First-principles data

At the SOGGA level, Rb2Ag2HfTe4 (C2/m, monoclinic) (-1% biaxial strain in the (001) plane) shows an average volume per atom of 29.7 Å³/atom.
According to SevenNet-l3i5 (machine-learned potential), BaCa3Sn2Sb4 (C2, monoclinic) (at 1 GPa) has an average volume per atom of 31.2 Å³/atom.
At the rVV10 level, C6Cl4S4 (P21/c, monoclinic) (-1.2% uniaxial strain along [001]) shows an energy relative to the unstrained structure of 0.003 meV per atom and a tension-positive uniaxial stress of -0.004 GPa.
At the r2SCAN level, CaPdO3 (P63mc, hexagonal) shows a calculated direct band gap of 2.016 eV.
At the LDA level, MnS2 (P-3m1, trigonal) (+1.2% biaxial strain in the (0001) plane) shows a net magnetic moment μ of 0.80 μ_B/atom.
At the WC level, Hf5TaVC3 (P3m1, trigonal) (at 1.5 GPa) shows a net magnetic moment μ of 0.11 μ_B/atom.
According to PET-OMAD-S (machine-learned potential), Hf2Nb3Te4 (Cm) (+2.4% shear strain between [001] and [010]) has an energy relative to the unstrained structure of 2.397 meV per atom and a shear stress of 1.438 GPa.
According to WC, pyrite-type PtN2 (-1.6% biaxial strain in the (001) plane) (remark: doubtful) has an orientationally averaged effective hole mass (harmonic average) of 0.272 m_e.
According to MACE-MPA-0 (machine-learned potential), Ba3CaSn2O8 (P-3m1, trigonal) has a frequency of the lowest Γ-point optical mode (negative values denote imaginary frequencies) of -110.2 1/cm.
At the LDA level, YAgAl (P-62m, hexagonal) shows a DOS within ~0.2 eV of EF of 0.630 states/eV per atom.
At the r2SCAN level, Cd2Hg2ZnSe3S2 (Cm, monoclinic) (-1% biaxial strain in the (100) plane) shows an average volume per atom of 26.1 Å³/atom.
At the r2SCAN level, Na2NiO2 (Immm, orthorhombic) shows a unit cell dimension a of 2.832 Å, a cell length b of 4.533 Å, a length of lattice vector c of 9.440 Å, a density of 3.745 g/cm³, a mean NN distance of 2.047 Å and a minimum first-shell distance around Na of 2.292 Å.
According to PBEsol, Sc4PAsBi2 (Cmmm) (P2/m order with 62% unlike pairs) has an average volume per atom of 22.7 Å³/atom.
According to r2SCAN, TiRuIr2Si5 (P3m1, trigonal) has a DOS within ~0.2 eV of EF of 0.406 states/eV per atom.
According to PBEsol, La3Zn4Si2 (P-62m, hexagonal) (on the lattice of Sc3Zn4Si2) has a calculated energy band gap of 0.00 eV.
According to HSE06, TlBiSTe (R3m, rhombohedral) has a calculated energy band gap of 1.01 eV.